Ga₂SeTe, 2D form, uniaxial Δa/a0 = +1%, with a the shortest lattice vector
functional: DFT-PBE
average nearest-neighbor distance: 2.537 Å
thickness excluding van der Waals radii: 4.897 Å
minimum first-shell distance around Se: 2.545 Å
longest Se bond length in the first coordination shell: 2.558 Å
in-plane lateral strain: -0.221 %

trigonal AlGaN₂ (No. 156), lattice fixed to that of AlInN₂
functional: DFT-PBE
average nearest-neighbor distance: 2.032 Å
mean distance d_avg of the 4 nearest atoms from the Ga site: 2.073 Å